According to r²SCAN on r²SCAN+rVV10 geometries, a surface Mo atom (bonded to H, O and 10 Mo; 1.2 Å below the adsorbate-free surface's top heavy atom) beside reacted EtSH (split into C2H5S (on Mo) and H (on Mo)) on Mo(110), with half a layer of O in threefold hollows (2×1) (coverage 0.89 per nm²) (remark: other products may be lower) has a ground-state q$_{Bader}$(Mo) of 0.47 e and an atoms-in-molecules (AIM) charge on Mo with the core vacancy present and its charge counted of 0.01 e.